Q: What does rev-vdW-DF2 give for CH3NC(CH3)NCH2 on Ni(111)?
A: The shortest C-Ni distance (adsorbate C, surface Ni) is 1.95 Å, the shortest N-Ni distance (adsorbate N, surface Ni) is 1.93 Å, the largest C-N bond length inside the adsorbate is 1.46 Å and the internal C-C bond length of the adsorbate is 1.50 Å.

Q: What does rev-vdW-DF2 give for Al/Ni-terminated NiAl(110) with adsorbed CH3NC(CH3)NCH?
A: The shortest C-Ni distance (adsorbate C, surface Ni) is 1.94 Å, the shortest C-Al distance (adsorbate C, surface Al) is 2.31 Å, the shortest N-Al distance (adsorbate N, surface Al) is 1.98 Å, the shortest N-Ni distance (adsorbate N, surface Ni) is 2.00 Å, the largest C-N bond length inside the adsorbate is 1.46 Å and the internal C-C bond length of the adsorbate is 1.49 Å.